| Formula | Space group | System | expt. | Functional | Result |
|---|---|---|---|---|---|
| Rb2PdCl6 | P-3m1 | - | - | r²SCAN+rVV10 | density 3.43 g/cm³; energy above competing phases 47 meV/atom; cohesive energy 3.00 eV/atom |
| ThNiGe | F-43m | temperature: 300 | - | Boltzmann equation in PET-OMat (on a structure that the potential relaxed and DFT didn't) | free path beyond which half of the heat is carried at 300 K by the Boltzmann equation in a learned potential 27.9 nm |
| KSrP | Pnma | - | - | HSE06 | calculated least direct gap 2.20 eV |
| Li2CdGeS4 | I-4 | - | Li2CdGeS4 (Pmn21): optical gap = 3.1 eV (diffuse-reflectance spectroscopy) | HSE06 | calculated least direct gap 3.70 eV |
| PtGeSe | Pca21 | - | - | HSE06 | magnetic moment 0.00 μB per atom |
| Rb3SbCl6 | Fm-3m | - | - | r²SCAN+rVV10 | density 2.72 g/cm³; cohesive energy 3.08 eV/atom |
| Ba2CdSe3 | Pnma | - | - | HSE06 | calculated least direct gap 2.54 eV |
| La2UO6 | Immm | - | - | r2SCAN | formation energy -3.67 eV per atom |
| CdCl2·2H2O | C2/m | - | - | r²SCAN+D4 | magnetic moment 0.00 μB per atom |
| HfNb3GaC3 | P3m1 | - | - | PBEsol | magnetic moment 0.00 μB per atom |
| SbTe3 | R-3m | element: Te | - | r²SCAN, with a core hole | mean Te 3d5/2 binding energy with a core hole 572.82 eV; range of the Te 3d5/2 binding energies over the sites 1.54 eV |
| scheelite CaWO4 | - | gap: HSE06 | - | the Bethe-Salpeter equation (on r²SCAN's bands) | binding energy of the lowest singlet exciton by the Bethe-Salpeter equation 1.542 eV; height of the first bright exciton above the lowest singlet 324 meV; total oscillator strength of the first bright exciton 0.32 per nm³; best-polarised oscillator strength of the first bright exciton 1.0 per nm³; height of the lowest singlet exciton above the lowest triplet 249.5 meV |